First-principles data

HNMe2 adsorbed on fluorinated monoclinic ZrO2(-111), with 18.0 F per nm², 0.75 intact molecules per nm²; r²SCAN+rVV10 (remark: the surface is metastable, as it has a lower form; a bond of the surface opens); shortest bond from adsorbate N to surface Zr 2.50 Å; largest change in C-N bond length on adsorption 0.032 Å; largest change in C-H bond length on adsorption -0.010 Å